{"compound": "Al2TeSe4", "space_group": "#87", "system": "-2% uniaxial strain along [110]", "method": "DFT-PBEsol", "static k value": 17.2}
{"compound": "MgZn4S5", "space_group": "#160", "method": "DFT (LDA)", "mean atomic volume [Å³ per atom]": 19.7}
{"compound": "Cd3HgZn3Te7", "space_group": "#160", "method": "Stillinger-Weber (force field)", "elastic modulus C44 [GPa]": 16.08, "Poisson's ratio (Voigt–Reuss–Hill average)": 0.320, "aggregate compressional wave velocity VP [km/s]": 3.462, "isotropic aggregate VS [km/s]": 1.781, "Debye temperature (elastic) [K]": 188.3}
{"compound": "K4SeSO6", "space_group": "#156", "system": "-3% biaxial strain in the (0001) plane, other dimensions held", "method": "HISS", "calculated smallest direct gap [eV]": 6.601}
{"compound": "Mg3Pt2Au", "space_group": "P4/mmm", "method": "PET-OMat-S (machine-learned potential)", "bulk modulus B0 [GPa]": 108}
{"compound": "Ac2Lu2Te5S", "space_group": "#8", "system": "-0.8% biaxial strain in the (010) plane", "method": "optB86b-vdW", "remark": "doubtful: the gap is so narrow that the bands may be crossed or inverted", "calculated electronic band gap [eV]": 0.12}
{"compound": "HgSe", "space_group": "#154", "system": "-0.75% uniaxial strain along [1-100]", "method": "DFT-r2SCAN", "lowest ω_opt(Γ) (< 0 if imaginary) [cm^-1]": 29.75}
{"compound": "Hf4N", "space_group": "Pm-3m", "method": "DFT-r2SCAN", "Poisson's ratio (Voigt–Reuss–Hill average)": 0.264, "aggregate compressional wave velocity VP [km/s]": 4.510, "isotropic aggregate VS [km/s]": 2.556, "Debye temperature (elastic) [K]": 322.4}
{"compound": "Mg3ZnO4", "space_group": "#12", "method": "HSEsol", "calculated smallest direct gap [eV]": 5.537}
{"compound": "BiSbO4", "space_group": "#88", "method": "DD-r2SCANH", "calculated smallest direct gap [eV]": 4.434}
{"compound": "BaTiP2", "space_group": "#166", "system": "on the lattice of BaZrP2", "method": "r2SCAN+SOC", "electronic density of states near the Fermi level (within about 0.2 eV) [states/eV per atom]": 0.209, "mean carrier speed at the Fermi energy [10⁵ m/s]": 4.267}
{"compound": "Ba2SeH2", "space_group": "#139", "system": "+0.5% biaxial strain in the (100) plane", "method": "r2SCAN+D3(BJ)", "E_strained − E_unstrained [meV atom⁻¹]": 0.321, "half-trace of the in-plane stress tensor (compression negative) [GPa]": 0.427}
{"compound": "TiNbSiC", "space_group": "#164", "method": "DFT-PBEsol", "remark": "without LO-TO splitting", "highest Γ-point phonon frequency [cm^-1]": 652}
{"compound": "Cs2GeF4Br2", "space_group": "#139", "method": "DFT-PBEsol", "heat of formation [eV/atom]": -2.28}
{"compound": "double perovskite Ba2MgWO6", "space_group": "Fm-3m", "method": "DFT-r2SCAN", "heat of formation [eV/atom]": -3.05}
{"compound": "Zn5NiO6", "space_group": "#12", "system": "+4.5% shear strain between [100] and [010]", "method": "WC", "maximum local spin moment [Bohr magnetons]": 1.535}
{"compound": "SrV2O6", "space_group": "#12", "method": "DFT-PBEsol", "calculated smallest direct gap [eV]": 2.886}
{"compound": "CuSn4", "space_group": "#68", "system": "+2% uniaxial strain along [010]", "method": "DFT-r2SCAN", "mean atomic volume [Å³ per atom]": 24.2}
{"compound": "MnGa2Al6", "space_group": "#189", "method": "PBEsol+SOC", "remark": "doubtful", "electronic density of states near the Fermi level (within about 0.2 eV) [states/eV per atom]": 0.323}
{"compound": "In3AlPN3", "space_group": "P3m1", "method": "DFT (LDA)", "heat of formation [eV/atom]": -0.34}
{"compound": "Pt3Cd2", "space_group": "#12", "method": "DFT-r2SCAN", "calculated electronic band gap [eV]": 0.00}
{"compound": "SnGe4", "space_group": "#160", "method": "PET-OMat-S (machine-learned potential)", "GH [GPa]": 32.91, "Young's modulus E in the Hill approximation [GPa]": 81.04, "elastic modulus C11 [GPa]": 97.70, "elastic modulus C12 [GPa]": 28.32, "elastic modulus C13 [GPa]": 22.70, "elastic modulus C33 [GPa]": 109.7}
{"compound": "Nb2TiSnS8", "space_group": "#2", "system": "+3% uniaxial strain along [001]", "method": "r2SCAN+D3(BJ)", "lowest ω_opt(Γ) (< 0 if imaginary) [cm^-1]": -65.55}
{"compound": "Be4Se3O", "space_group": "#38", "method": "MACE-MPA-0 (machine-learned potential)", "remark": "without LO-TO splitting", "highest Γ-point phonon frequency [cm^-1]": 610}
{"compound": "Pd", "system": "-0.8% biaxial strain in the (110) plane", "method": "DFT-r2SCAN", "ρ_calc [g/cm³]": 11.90, "mean nearest-neighbor separation [Å]": 2.742, "minimum distance from Pd to its nearest neighbors [Å]": 2.742, "first-shell Pd bond distance (max.) [Å]": 2.793, "out-of-plane strain normal to (110) [%]": 1.035, "experiment": "unstrained Pd (cubic, Fm-3m): density 12 g/cm³ (293 K)"}
{"compound": "Cs4AuCuAs2", "space_group": "#12", "system": "at 6 GPa", "method": "DD-r2SCANH", "calculated smallest direct gap [eV]": 1.664}
{"compound": "Pb4GeSe2Te3", "space_group": "#160", "method": "DFT-PBEsol", "elastic modulus C33 [GPa]": 75.23, "elastic modulus C44 [GPa]": 49.79, "Poisson's ratio (Voigt–Reuss–Hill average)": 0.243, "aggregate compressional wave velocity VP [km/s]": 3.380, "isotropic aggregate VS [km/s]": 1.969, "Debye temperature (elastic) [K]": 209.8}
{"compound": "TiC", "space_group": "#187", "method": "DFT (LDA)", "electronic density of states near the Fermi level (within about 0.2 eV) [states/eV per atom]": 0.218, "mean carrier speed at the Fermi energy [10⁵ m/s]": 2.599}
{"compound": "Cu2HgGeS2Te2", "space_group": "C2", "method": "DFT (LDA)", "mean atomic volume [Å³ per atom]": 22.7}
{"compound": "AlBNP", "space_group": "#26", "system": "+3% biaxial strain in the (100) plane", "method": "DFT-PBEsol", "lowest ω_opt(Γ) (< 0 if imaginary) [cm^-1]": 165.2, "average lattice thermal conductivity at 300 K [W/m-K]": 51.86, "Tr(κL)/3 at 300 K with zero isotopic mass variance [W/m-K]": 52.41}
{"compound": "Hf2PtSe2S2Te2", "space_group": "#8", "method": "PET-MAD-S 1.6+D3(BJ) (machine-learned potential)", "heat of formation [eV/atom]": -1.06}
{"compound": "CaPdF6", "space_group": "#225", "method": "DFT-r2SCAN", "remark": "without LO-TO splitting", "highest Γ-point phonon frequency [cm^-1]": 635}